Calculated properties

Formula	System	Method	Remark	Binding energy to a neighbouring Ru vacancy (positive if they attract) [eV]	Barrier to hop into a neighbouring Ru vacancy [eV]
Ta-for-Ru substitution in amorphous Ru80P20	averaged over sites	PBEsol on r²SCAN geometries	not checked against measurements; a learned potential made the glass; sites were chosen for an easy hop of the host's atom	0.17	0.46